Calculated properties

CH3-saturated Si(111), one CH3 per top Si, one impact of a neutral 25 eV Ar atom, incident along the normal, on a line that passes 1.03 Å from H 2.3 Å above the top and 1.30 Å from H 2.3 Å above the top, slab at 0 K, at the moment of the greatest force on the projectile by PBEsol on r2SCAN geometries (remark: not checked against measurements; one trajectory, not a mean) → P.E. w.r.t. the resting slab and a non-interacting projectile 14.76 eV